Computed values

Zn₈Hf₃Sc (P3m1), point defect Cᵢ⁰, 36 atoms per supercell by r2SCAN+SOC => density of states within about 0.4 eV of the Fermi level 0.681 states/eV per atom
Cu₃AsS₄ (I4̄2m) by GGA-PBEsol => density of states within about 0.4 eV of the Fermi level 0.280 states/eV per atom
ZnCdMgS₃(101̄0) surface (P6₃mc), 10.3 Å thick layer by GGA-PBEsol => electron affinity 4.33 eV
VCuMgO₄ (Cmcm), point defect P_O (4-fold site), 1 out of 16 by HSE => substitution energy 5.31 eV
KTaO3 (R-3), (11-20) surface, 5.4 Å film by TM (remark: doubtful: it includes the strain energy of another functional's geometry) => surface energy 0.61 J/m2
Sn₃Ni(0001) surface (P6₃/m), 7.9 Å thick layer by BLYP (remark: doubtful: it includes the strain energy of another functional's geometry) => surface energy 0.16 J/m2
SrS₂O₆ (R3) by rVV10 => elastic constant C33 15.34 GPa, elastic constant C44 1.95 GPa, Poisson's ratio (Hill average) 0.316
Sn₃HfS₆Se₂ (Pm), point defect V_Se⁰ (site 2 of 2), 24 atoms per supercell by r2SCAN+D3(BJ) (remark: doubtful) => net spin moment of the cell 0.222 μB, largest spin moment on one atom 0.039 μB
MgNiO3 (R-3), (0001) surface, 18.0 Å film by LDA (remark: doubtful: the cell may not be fully relaxed) => electron affinity 6.47 eV
Cu₅Ti (F4̄3m) by r2SCAN+rVV10 => formation energy -0.02 eV/atom
InHgCl (I4/mmm), point defect Zn_Hg, 10% Zn substitution by LDA (remark: doubtful: the k-mesh, or the interpolation on it, may be too coarse) => density of states within about 0.4 eV of the Fermi level 0.162 states/eV per atom
Al₂RhRu₂Ta (P4mm), point defect V_Al⁰ (next to 5 Al, 4 Rh, 4 Ru and 1 Ta), 48 atoms per supercell, pure elements as reference by GGA-PBEsol (remark: doubtful) => formation energy 3.86 eV
ZrMn6Ge6 (P6/mmm), Ga substituting for Ge (site 2 of 3), 16.7% Ga by PBEsol+DMFT => largest lasting moment of a d shell in the paramagnet 1.691 μB, largest instantaneous moment of a d shell 2.490 μB
Rh4Pt5Zn (P4/mmm) by r²SCAN => lattice constant a 2.748 Å, lattice constant c 19.13 Å, density 16.70 g/cm³, mean distance to the nearest neighbour 2.711 Å, shortest distance between two atoms 2.679 Å
Ti2Ni-type RhHf₂, point defect Ti_Hf (6-fold site), 1 out of 16 by r²SCAN => lattice constant a 12.25 Å, mean distance from the doped site to its 6 nearest neighbours 2.689 Å, change in volume per atom -1.434 %
Si₂GeSn(100) surface (P2/m), 6.7 Å slab, dangling bonds saturated with H by HISS+SOC => computed band gap 1.18 eV